Computed values

Formula	Symmetry	System	Method	Remark	Longitudinal speed of sound in a polycrystal [km/s]	Transverse speed of sound in a polycrystal [km/s]	Elastic Debye temperature [K]	lab value
NbBiK2O6	Fm-3m	-	MACE-MPA-0 (machine-learned potential)	-	6.545	3.929	531.9	-
VZrN2	P4/mmm	-	GGA-PBEsol	-	8.245	4.788	725.4	-
rock-salt NbC	Fm-3m	-	SevenNet-l3i5 (machine-learned potential)	-	8.258	4.681	687.9	Debye temperature = 637 K (NaCl type, 298 K, diffraction, X-ray Debye-Waller factors)
BC8 Ge	-	-	GFN1-xTB (tight binding)	-	4.494	2.510	294.4	Ge (Fd-3m): longitudinal speed of sound = 5.18 km/s (293 K), transverse speed of sound = 3.1 km/s (293 K), Debye temperature = 362 K
zinc-blende TaC	-	-	PET-OMat-S (machine-learned potential)	-	5.116	2.260	314.1	TaC (NaCl type, Fm-3m): Debye temperature = 572 K (from elastic constants)
CsRbSnI6	F-43m	-	PBE+D3(BJ)	doubtful	1.976	0.945	90.27	-
NbAg3S4	P-43m	-	MACE-MPA-0 (machine-learned potential)	-	3.070	1.674	180.9	-
SnSi5Ge6	Pm	-	GFN1-xTB (tight binding)	-	5.477	2.956	341.6	-
B2 TiRu	Pm-3m	-	PET-OMat-S (machine-learned potential)	-	6.442	3.581	485.6	-
rock-salt InN	Fm-3m	-	GFN1-xTB (tight binding)	-	5.472	3.129	426.0	InN (P63mc): Debye temperature = 660 K (298 K)
Co2FeSi	Fm-3m	-	MACE-MPA-0 (machine-learned potential)	-	6.735	3.311	496.7	-
In3CaNaP4	P-43m	-	MACE-MPA-0+D3(BJ) (machine-learned potential)	-	4.474	2.039	230.5	-
L12 Pd3Sc	Pm-3m	-	PET-OMat-S (machine-learned potential)	-	4.725	2.343	310.1	-
ReTiCa2O6	Fm-3m	-	MACE-MPA-0 (machine-learned potential)	-	7.084	3.520	511.9	-
SnTiBa2O6	Fm-3m	-	SevenNet-l3i5 (machine-learned potential)	-	6.519	3.794	521.3	-
CdSc2O4	Fd-3m	-	SevenNet-0 (machine-learned potential)	-	6.557	3.300	463.6	-
Sn5Si3	P-43m	on the lattice of Sn5Ge3	MACE-MPA-0 (machine-learned potential)	-	3.774	1.995	212.7	-
AgRu2Nb	Fm-3m	-	SevenNet-l3i5 (machine-learned potential)	-	5.026	1.859	249.1	-
coloradoite (HgTe)	-	-	GGA-PBEsol	-	2.801	1.344	137.9	longitudinal speed of sound = 2.76 km/s (298 K), Debye temperature = 143 K (zincblende, T → 0 limit, from elastic constants, ultrasonic pulse superposition)
ScSi3	Pm-3m	-	GGA-PBE	-	6.673	3.583	476.8	-
CsCl-type AlFe	-	-	PW91	-	7.327	4.154	603.0	-
Pd5Zr	F-43m	-	PET-OMat-S (machine-learned potential)	-	4.788	2.391	313.0	-
zinc-blende CdS	F-43m	-	Stillinger-Weber (force field)	-	4.913	2.937	331.6	CdS (P63mc): longitudinal speed of sound = 4.5 km/s (300 K), transverse speed of sound = 1.79 km/s; CdS (hexagonal, P63mc): Debye temperature = 215 K
isoferroplatinum (FePt3)	-	-	LDA	not the ground state; doubtful	4.654	2.327	321.9	-